Simulation summary

compound & space group & system & measured & theory & remark & result \\
\hline
TlIn2(OH)F8·H2O & P21/m & (100) surface & - & HSE06, as a correction to r²SCAN+rVV10 & from the mean of two faces 0.6 eV apart; a learned potential puts a cut that couldn't be used 0.10 J/m² lower & ionisation energy by HSE06 9.96 eV; electron affinity by HSE06 at the most stable face 5.81 eV \\
orthorhombic perovskite scandium aluminate & - & - & density 4.28 g/cm³ (perovskite) & PBE0 & - & calculated least direct gap 7.54 eV; density 4.31 g/cm³; energy above competing phases 25 meV/atom \\
ZnBeO2 & Pca21 & - & - & HSE06 & - & volume 9 Å³/atom \\
Pd7Se2 & P21/c & neutral vacancy on the selenium sublattice, Se-rich limit & - & r2SCAN & - & defect formation energy 1.9 eV \\
dimolybdenum nitride(0001) surface & P63/mmc & slab: large & - & learned potential, on a structure that it relaxed and DFT didn't & - & adsorption energy of H by a learned potential, on a structure that it relaxed and DFT didn't -0.58 eV; adsorption energy of N by a learned potential, on a structure that it relaxed and DFT didn't -1.21 eV; adsorption energy of H less that of N by a learned potential, on a structure that it relaxed and DFT didn't 0.63 eV \\
BiZnO2Cl & P4mm & - & - & r2SCAN & - & calculated band gap 2.3 eV \\
Ni3PtSi4 & P21/m & - & - & r2SCAN & - & density 7.89 g/cm³; energy above competing phases 6 meV/atom; cohesive energy 5.32 eV/atom; states at Fermi level 0.27 per eV per atom \\
Ba3Sc2O5F2 & I4/mmm & - & - & r2SCAN & - & shear modulus 46 GPa; Young's modulus 120 GPa \\
Na4TeO5 & P-1 & - & - & r²SCAN+rVV10 & - & shear modulus 48 GPa; Young's modulus 118 GPa \\
RaSmCdPSe2 & Cmcm & - & - & r2SCAN & 4f levels left out & calculated least direct gap 1.20 eV \\
CaMg14CoO16 & Pmmm & - & - & r²SCAN+U & - & bulk modulus 163 GPa \\
ordered Ba0.5Sr0.5Zr0.5Ti0.5N2 & P4mm & - & - & r2SCAN & - & volume 16 Å³/atom \\